Calculated properties

PtPd₃Ag₂ in P2₁/m, No. 11 was studied in EAM (force field) (remark: without LO-TO splitting), where its highest zone-center phonon frequency equals 208 cm⁻¹.